When orthorhombic La6 Si2 Zn1 (Immm) is calculated with DFT-r2SCAN, the spectral width of the indefinite-permittivity range is 0.00 eV and the ⟨ε2^inter⟩ (800–2500 nm) is 42.

We ran DFT-r2SCAN on hexagonal Cd2 Tb1 (P6/mmm) and found that its spectral width of the indefinite-permittivity range is 0.00 eV and its ⟨ε2^inter⟩ (800–2500 nm) is 20.

When La3Au2Ga4 (C2/m) is calculated with DFT-r2SCAN, the spectral width of the indefinite-permittivity range is 0.00 eV and the ⟨ε2^inter⟩ (800–2500 nm) is 33.

We ran DFT-r2SCAN on hexagonal Au1 Ga1 N2 Zr4 (P-6m2) and found that its spectral width of the indefinite-permittivity range is 0.00 eV and its ⟨ε2^inter⟩ (800–2500 nm) is 36.